formula; symmetry; functional; wavelength (dip in reflectance) [nm]; reflectance (dip in reflectance) [%]
SrHfRh; P4/nmm; r2SCAN meta-GGA; 520; 39
Sr2Au3SnGe4; P-4m2; r2SCAN meta-GGA; 440; 49
Sr2Ir3ZnSn4; P-4m2; r2SCAN meta-GGA; 620; 52
Mg2AgGe; P4/mmm; r2SCAN meta-GGA; 480; 69
Sc3Rh4Sn; R-3m; r2SCAN meta-GGA; 420; 33
La2IrPdP2O2; P-4m2; r2SCAN meta-GGA; 690; 11
DyAu2Si2; I4/mmm; r2SCAN meta-GGA; 630; 47
WRuPd; Cmcm; r2SCAN meta-GGA; 460; 58